DFT results

At the r2SCAN+rVV10 level, a (001)-oriented surface of Ca₅PbGe₂ (#140) shows a work function of 4.24 eV.
According to r2SCAN+rVV10, the (010) surface of Hf4RhCu (Cmmm) has a work function of 4.34 eV.
At the r²SCAN level, a (121)-oriented surface of Sr₂SnBi₂ (#71) shows a work function of 3.46 eV.
At the r²SCAN level, a (110)-oriented surface of CsMoN₂ (#57) shows a work function of 1.99 eV.